Computed values

We ran rVV10 on a sheet of In2S3 (Cm) (1 layer) and found that its hole mass (harmonic mean over directions) is 0.813 m_e. We ran PBEsol on a neutral Al vacancy in AgCu2Al (P4mm) (32-atom cell, from the pure elements) (remark: doubtful) and found that its formation energy is 1.38 eV. When a (100) slab of tetragonal ZrCoGe (P4/nmm) (9.5 Å film) is calculated with LDA, the calculated band gap is 0.00 eV. When Cs4ZnCdSb2H2 (Pm) is calculated with r2SCAN, the calculated band gap is 1.58 eV.